{"compound": "O2 interstitial in melt-quenched amorphous InGaZnO4 (quench rate: 3 K/ps)", "system": "site beside a cavity, triplet O2 when q = 0, no metal–O bond at either end", "method": "HISS", "remark": "a learned potential made the glass; not checked against measurements, and a related check on crystals missed; one site in one model", "effective U of the defect [eV]": 0.30}